Calculated properties

formula; space group; system; lab value; method; result
tetragonal WNi4; I4/m, No. 87; +1.2% uniaxial strain along [110]; -; MS-PBEl; electronic DOS in a window of about ±0.2 eV centered on the Fermi energy 0.908 states/eV per atom
Ba2PtO4; Cmmm; -; -; B1WC; calculated electronic band gap 1.82 eV
4H-silicon carbide; P63mc, No. 186; at 5 GPa; SiC (3C, F-43m) at ambient pressure: smallest direct gap 6.0 eV (298 K); r2SCAN; calculated lowest direct band-gap energy E_dir 3.805 eV
rhombohedral BaIrNiGa; R3m, No. 160; -; -; PBEsol; bulk modulus K 75 GPa
SrAuH3; R3m; -; -; PBEsol; harmonic mean of the directional hole effective masses 0.798 m0
wurtzite aluminum antimonide; P63mc, No. 186; -0.75% biaxial strain in the (0001) plane; -; r2SCAN; "strain energy per atom 1.338 meV/atom; half-trace of the in-plane stress tensor (compression negative) -0.988 GPa"
trigonal GeSiC; P3m1, No. 156; at 12 GPa; -; r2SCAN; "unit-cell edge length a 3.244 Å; c lattice constant 8.532 Å; D_calc 4.814 g cm⁻³; mean nearest-neighbour (NN) spacing 1.921 Å; min. Ge–1NN distance 1.933 Å; d_max from Ge to its first coordination shell 1.983 Å"
monoclinic K6Au2IBr3; C2, No. 5; -; -; PET-MAD-S 1.6 (machine-learned potential); lowest ω_opt(Γ) (< 0 if imaginary) 36.58 cm^-1
hexagonal PtPd; P-6m2, No. 187; -; -; PBEsol; "basal-plane resistivity scaling figure of merit (ρ0λ) 3.933 10⁻¹⁶ Ω m²; ρλ product along [001] 8.375 10⁻¹⁶ Ω m²; ΔE relative to the CuPt-type structure 52.07 meV/atom"
orthorhombic CsRbPdH4; Pmmm, No. 47; -; -; WC; lowest ω_opt(Γ) (< 0 if imaginary) 49.03 cm^-1
CaCu4P2; R-3m; -0.5% biaxial strain in the (0001) plane; -; HISS; calculated electronic band gap 0.00 eV
monoclinic KSnHI2; P21/m, No. 11; on the lattice of KSnFI2; -; rVV10; lowest ω_opt(Γ) (< 0 if imaginary) 26.88 cm^-1